DFT results

LaInS2 (R3m, rhombohedral) | DFT-LDA | CBM effective mass 1.73 m₀
KLu2F7 (Cmmm, orthorhombic) | DFT (PBEsol) | CBM effective mass 0.56 m₀